Formula, Space group, Case, Theory, Remark, Average Fermi velocity [10⁵ m/s]
tetragonal NiMoTiHf, P4mm, -, HSE06 hybrid DFT, doubtful, 4.413
Ca3Al, P4/mmm, on the lattice of Ca3Mg, HSE06 hybrid DFT, -, 2.822
cubic Cu2YLa, Fm-3m, -, HSE06 hybrid DFT, doubtful, 4.553
RhGa3, Pm-3m, -, DFT-LDA, doubtful, 4.237
CaLa2Cu, P4/mmm, -, DFT-LDA, doubtful, 2.338
SnCu, R-3m, -, r2SCAN meta-GGA, doubtful, 13.08
hexagonal LaAlGe (lanthanum aluminum germanide), P-6m2, -, GGA-PBEsol, doubtful, 3.452
L12 AgPd3, -, -, LDA+SOC, doubtful, 2.976
LaIn2Al, P4/mmm, -, HSE12s, doubtful, 5.473
MgIrP, P-6m2, -, HSE06 hybrid DFT, doubtful, 7.455
orthorhombic In2AuAg, Amm2, at the lattice parameters of AgZnIn2, rev-vdW-DF2, doubtful, 11.24
cubic La3Ge, Pm-3m, at the lattice parameters of La3Sn, GGA-PBEsol, doubtful, 3.336
tetragonal ZnGa2In, P4/mmm, -, OFR2, doubtful, 12.33
cubic InTi3, Pm-3m, -, r2SCAN+rVV10, doubtful, 2.041
tetragonal CdZnHf2, P4/mmm, -, MGGAC, -, 3.825
cubic IrNbTaV, F-43m, at the lattice parameters of TiTaNbIr, mBEEF, doubtful, 2.563
orthorhombic InSc2Mg, Pmmm, -, MS-B86bl, doubtful, 2.468
tetragonal ZnNiPtTi, I-4m2, -0.75% uniaxial deformation along [100], WC, -, 1.606
SnP3, Pmm2, -, DFT-LDA, doubtful, 5.818
rhombohedral AlGeS2, R-3m, at the lattice parameters of AlSnS2, SCAN, -, 4.900
orthorhombic TaGe, Cmcm, -, r2SCAN+SOC, doubtful, 3.606
L12 AgPt3, -, -, rVV10, -, 3.961
rhombohedral InSc2S, R3m, -, mBEEF, doubtful, 3.614
Ag2ScGe, P4/mmm, -, rVV10, doubtful, 4.859